formula & symmetry & system & functional & remark & result \\
\hline
D022 vanadium trialuminide & - & cobalt on the vanadium site, 1 in 9 & LAK & - & N(E) within ~0.4 eV of E_F 0.257 states/eV per atom \\
orthorhombic Zn₈S₄Se₃Te & #25 & neutral selenium vacancy (site 2 of 2), 32-atom cell, from the pure elements & r2SCAN+SOC & doubtful: it includes the strain energy of another functional's geometry & formation enthalpy 3.8 eV \\
triclinic KSeO₄ & #2 & - & HSE & - & mean atomic volume 18 Å³/atom \\
Ir7Si & Fm-3m & neutral Si vacancy, 32-atom cell & OFR2 & doubtful: the k-mesh, or the interpolation on it, may be too coarse & N(E) within ~0.4 eV of E_F 0.875 states/eV per atom \\
hexagonal OsHfAs & #189 & (101̄0)-oriented surface, 16.9 Å film & r²SCAN & - & work function 3.9 eV \\
orthorhombic BiBa₂KO₅ & #71 & phosphorus on the oxygen site (next to 1 Bi), 1 in 20 & r2SCAN+D3(BJ)-ATM & - & ΔE_sub 4.7 eV \\
orthorhombic Zn₄Sn₄Te₃Se₅ & #35 & - & LDA+SOC & doubtful & N(E) within ~0.4 eV of E_F 0.138 states/eV per atom \\
hexagonal In₃CuPt₂La₃ & #189 & (101̄0)-oriented surface, 20.0 Å film & HSE & doubtful: it includes the strain energy of another functional's geometry & surface energy 1.2 J/m² \\
12R-Ru₃ZrBa₄O₁₂ & - & - & HSE & doubtful & calculated VBM–CBM gap 1.0 eV \\
Sr5SSe4 & I4/mmm & neutral Se vacancy (site 1 of 2), 30-atom cell & r²SCAN & - & total magnetic moment per cell 0.000 Bohr magnetons; maximum site-projected spin moment 0.000 Bohr magnetons \\
cubic GaCoGe & #216 & - & r²SCAN & - & formation energy -0.1 eV/atom \\
orthorhombic Ga₂Ru₃Fe & #38 & - & HSE & - & N(E) within ~0.4 eV of E_F 0.353 states/eV per atom; spin polarization near E_F -8.43 %; maximum site-projected spin moment 3.485 Bohr magnetons \\
hexagonal Al₅W & #182 & - & rev-vdW-DF2 & - & N(E) within ~0.4 eV of E_F 0.190 states/eV per atom \\
TaMo4Se10 & P1 & Sb substituting for Mo (site 3 of 4), 1 in 8 & BEEF-vdW & - & N(E) within ~0.4 eV of E_F 0.297 states/eV per atom \\
monoclinic VMgO₂ & #12 & yttrium on the magnesium site, 1 in 8 & vdW-DF-C09 & doubtful & total magnetic moment per cell 0.491 Bohr magnetons; maximum site-projected spin moment 2.236 Bohr magnetons \\
TaMo & C2/m & (100) surface, 11.9 Å film & HSE & doubtful & N(E) within ~0.2 eV of E_F 0.498 states/eV per atom \\